{"compound": "gas-phase reaction GeOBr⁻ → GeBr + O⁻", "method": "ωB97M-V//ωB97X-D3(BJ)", "remark": "not checked against measurements", "D(0 K) [eV]": 6.07}
{"compound": "β-Si3N4(0001) with 6.0 NH2 and 6.0 NH per nm²", "system": "reaction N-H* + ZrCp(NMe2)3 → N-Zr(C5H5)(NMe2)2* + HNMe2 (first ligand exchange), 1.50 nm² cell", "method": "r2SCAN+rVV10", "bond distance of the new Zr-N bond in the product state [Å]": 2.09}
{"compound": "interstitial O at the coincidence interface of Si-terminated CoSi2(111) with two sheets of graphene", "system": "one solute atom in 1.10 nm², cells matched 3:7 at the surfaces, in-plane twist 10.9°, graphene strains 0.1% and 0.1%", "method": "rev-vdW-DF2", "remark": "the same calculation in r2SCAN missed its lab check; an idealized interface, with no sites tried inside the graphene", "change in ideal work of separation per segregant atom, Rice-Wang thermodynamic model, segregant on the CoSi2 fracture surface (negative if embrittling) [eV]": -0.10}
{"compound": "fluorinated (10-10) facet of wurtzite-phase ZnO carrying 11.9 F per square nanometre", "system": "reaction Zn* + 2 F* + 2 CH3OH(g) → Zn vacancy + Zn(OCH3)2(g) + 2 HF(g) at a top Zn atom (originally bonded to 4 F and 1 O), A = 1.34 nm² per surface cell", "method": "ωB97M-V//r2SCAN+rVV10", "remark": "r2SCAN+rVV10 missed its lab check on which materials etch; the surface is metastable, as it has a lower form", "overall reaction energy per atom removed [eV]": 3.50}
{"compound": "bare Ru(0001)", "system": "reaction Hf(NMe2)4 → Hf(NMe2)3* + NMe2* (Hf(NMe2)4 = tetrakis(dimethylamido)hafnium) at a full inhibitor layer of butylphosphonic acid (bound by BuPO3H2 → PC4H10O3* + ½ H2; 5.7 per nm²), less one molecule per cell,, 1.57 nm² cell, gas at 10 Pa", "method": "transition-state theory on r2SCAN+rVV10", "remark": "not checked against measurements; a surface atom is drawn up, over an unknown barrier; from a constrained structure, not a true saddle; the reference layer relaxed to a lower form; with estimated vibrations", "log₁₀ of the Arrhenius prefactor for the surface reaction starting from the adsorbed state, in s⁻¹, at 250 °C": 8.6, "log10 of the forward rate constant from the adsorbed state (s⁻¹) at 250 °C": -52.1}
{"compound": "InGaZnO4 (amorphous, low density, 5.24 g/cm³)", "system": "O atom (bonded to 2 In, 1 Ga and 1 Zn; to 1 In, 1 Ga and 1 Zn without the defect; 3.79 Å from the defect) at an O vacancy (charge +2; the missing O was bonded to 1 In, 1 Ga and 1 Zn; nearest metals Zn at 2.2 Å, Ga at 3.0 Å, Zn at 3.4 Å, In at 3.4 Å and Zn at 3.4 Å)", "method": "r2SCAN", "remark": "such values missed their lab check; a learned potential made the glass; the structure isn't a minimum in HSE06; includes a lasting rearrangement of the glass", "NQCC C_Q for ¹⁷O [MHz]": 3.16, "asymmetry ηQ of the quadrupole coupling tensor": 0.87}
{"compound": "amorphous SiO2 with 4.1 OH per nm²", "system": "reaction [C4H12NSi]* + Ru(C6H6)(chd) → [C4H12NSi]Ru(C6H6)* + chd (Ru(C6H6)(chd) = (benzene)(1,3-cyclohexadiene)ruthenium) at a full inhibitor layer of bis(dimethylamino)dimethylsilane (bound by SiMe2(NMe2)2 + H* → SiC4H12N* + C2H7N; 2.1 per nm²), 1.45 nm² cell", "method": "optB88-vdW//r2SCAN+rVV10", "remark": "not checked against measurements; from a constrained structure, not a true saddle; one patch of a glass that a learned potential made; the slab has a lower form; the true top may be higher", "TS energy relative to separated reactants [eV]": 2.19, "barrier height measured from the adsorbed state [eV]": 3.22}
{"compound": "La-doped polar orthorhombic Hf0.5Zr0.5O2 (Pca2₁) with La on 6.25% of cation sites and charge-compensating vacancies on 1.56% of O sites", "system": "lattice-matched to the polar phase's (001) plane under 0% biaxial strain, own minimum-energy orientation, cation disorder from a single Hf15Zr15La2O63 SQS", "method": "LDA", "remark": "not checked against measurements", "minimum pseudocubic lattice parameter [Å]": 5.022, "bpc (apc ≤ bpc ≤ cpc) [Å]": 5.059, "pseudocubic long-axis length [Å]": 5.225}
{"compound": "Al-substituted Σ27 (1 -4 1)/(-11 -4 5) asymmetric boundary (Ni site, θ = 35.4°) of CsCl-type NiAl", "system": "minimum-energy configuration among those tested, 1.92 antisite atoms/nm²", "method": "r2SCAN", "remark": "not checked against measurements", "mean segregation energy E_seg per antisite atom referenced to a substitutional site in bulk NiAl (negative = favorable) [eV]": -1.64}
{"compound": "otherwise H-covered Si(001)-2×1 with rebonded SB steps", "system": "reaction SiH2I2(g) → SiH2I* + I* (dissociative adsorption) at two neighbouring rebonded atoms at a step's foot (bare Si and bare Si), 4.73 nm² cell", "method": "rev-vdW-DF2//r2SCAN+rVV10", "remark": "not checked against measurements", "reactant adsorption energy (negative if bound) [eV]": -0.82, "reaction energy with the separated reactants as the zero of energy, to the product [eV]": -2.86}
{"compound": "Si0.5Ge0.5(100) with Si–OH and Ge–H on every dimer, alternating sides along the dimer row", "system": "Hf atom (in C6H18HfN3; bonded to 3 N, and to O of the surface) of the adsorbed product of the step O-H* + Hf(NMe2)4 → O-Hf(NMe2)3* + HNMe2, surface coverage 0.82 nm⁻²", "method": "HSE06 ΔSCF on r2SCAN+rVV10 geometries", "remark": "its lab check passed, but had no case like this; one random arrangement of the alloy; its calibration, in a metal, may not carry over; the product may have lower forms; less sure for a transition metal in a compound", "binding energy Eb of the hafnium 4f7/2 level with respect to the vacuum level of the surface without adsorbates (calibrated to one measured line) [eV]": 19.73}
{"compound": "O-site N dopant in amorphous InGaZnO (In/Ga/Zn = 2/1/2)", "system": "original local environment of the O site: 1 Ga at 1.94 Å, 2 Zn at 1.98 and 1.99 Å, 1 In at 2.22 Å", "method": "r2SCAN", "remark": "a learned potential made the glass; not checked against measurements, and a related check on crystals missed; one site in one model", "V_O filling energy per ½N2 (charge 0 vacant, -1 occupied, εF at the CBM, negative if energy is released) [eV]": -0.07, "V_O filling energy per ½N2 (charge +2 vacant, -1 occupied, εF at the CBM, negative if energy is released) [eV]": 0.21}
{"compound": "PF3* → PF2* + F* on Al/Ir-terminated IrAl(110)", "method": "r2SCAN+rVV10//rev-vdW-DF2", "remark": "not checked against measurements", "reaction energy at infinite separation of the adsorbed species [eV]": 0.01}
{"compound": "clean (001) face of TiSi2 in the C54 structure", "system": "C atom (bonded to 3 H and C; one of 4 alike) of intact adsorbed SiH2(NEt2)2, surface coverage 0.64 nm⁻²", "method": "PBEsol ΔSCF on r2SCAN+rVV10 geometries", "remark": "its lab check passed, but had no case like this; the thin slab distorts; the surface is metastable, as it has a lower form; partly dissociated, with a bond stretched by over 18%", "C 1s core-level binding energy (CLBE, Fermi-level reference, aligned to one measured peak) [eV]": 284.95}
{"compound": "β-Ga2O3 (C2/m) with Mo on 4.17% of the Ga sites (1.6×10²¹ cm⁻³)", "system": "periodic array of neutral dopants, site beside 6 O, at the undoped r2SCAN lattice, no spin-orbit coupling", "method": "LAK on r2SCAN geometries", "remark": "not checked against measurements; other states lie between the host-like edges", "computed bandgap shift upon doping, measured between the host-like band edges [eV]": 0.164}
{"compound": "a free-standing (111) film of 5 cation layers cut from non-polar orthorhombic (Pbcn) HfO2", "system": "indexed on a 4.9 × 5.7 × 5.2 Å cell, with 1 HF taken up on each face per 48 Å² cell", "method": "r2SCAN+rVV10", "remark": "not checked against measurements; sensitive to the arrangement of H", "magnitude of the vacuum potential step across the slab [eV]": 0.00, "ionisation potential shift relative to the clean slab (measured from the bulk valence band maximum, averaged over the two faces) [eV]": 0.18}